DFT results

formula & space group & system & theory & result \\
\hline
ordered Zr$_{0.5}$Ti$_{0.5}$Ag$_4$ & C2/m, No. 12 & - & DFT (LDA) & average DOS within approximately ±0.4 eV of the Fermi level 0.471 states/eV per atom; formation energy referenced to the Immm phases of ZrAg$_4$ and TiAg$_4$ 0.746 meV per atom \\
HfPt$_9$Zn$_2$ & P4/mmm, No. 123 & $\mathrm{Hf_{Zn}}^{×}$ defect, 24 atoms/cell & DFT-HSE06 & average DOS within approximately ±0.4 eV of the Fermi level 0.479 states/eV per atom \\
TaSiC$_2$ & P-4m2, No. 115 & $\mathrm{Zr_{Ta}}$ defect, site fraction 1/8 & DFT (LDA) & average DOS within approximately ±0.4 eV of the Fermi level 0.276 states/eV per atom \\
Hf2Zn & I4/mmm & Ta substituting for Hf, 1 in 18 & DFT-r2SCAN & average DOS within approximately ±0.4 eV of the Fermi level 0.641 states/eV per atom \\
NP-LaPdSn & - & - & DFT-PBEsol & average DOS within approximately ±0.4 eV of the Fermi level 0.702 states/eV per atom \\
cubic quadruple perovskite Mn$_7$CdO$_{12}$ & - & $\mathrm{V_{O}}^{×}$ defect, 40 atoms/cell & SOGGA & average DOS within approximately ±0.4 eV of the Fermi level 0.320 states/eV per atom; spin polarization near the Fermi level 15.49 %; total magnetization of the cell 53.9 μ_B; largest atomic spin magnetic moment 3.995 μ_B \\
CaB$_2$NbO$_6$ & R-3, No. 148 & - & r2SCAN+rVV10 & average DOS within approximately ±0.4 eV of the Fermi level 0.682 states/eV per atom \\
KPrTe$_4$ & P4/nbm, No. 125 & - & GAM & average DOS within approximately ±0.4 eV of the Fermi level 1.419 states/eV per atom; largest atomic spin magnetic moment 2.262 μ_B \\